DFT results

formula  case  functional  remark  QTAIM charge of the reacting Si atom at the transition state [e]  QTAIM charge of the reacting O atom at the transition state [e]  QTAIM charge of the reacting W atom at the transition state [e]  QTAIM charge of the reacting F atom at the transition state [e]
amorphous SiO$_2$ surface with an OH density of 4.1 nm⁻²  reaction [C2H3O2]* + WF6 → F* + [C2H3O2]WF5 at a full inhibitor layer of acetic acid (bound by AcOH + OH* → C2H3O2* + H2O; 3.4 per nm²), less one molecule per cell,, in-plane cell area 1.45 nm²  r²SCAN+rVV10  an unconfirmed saddle; one patch of a glass that a learned potential made; the slab has a lower form  3.35  -1.16  3.39  -0.74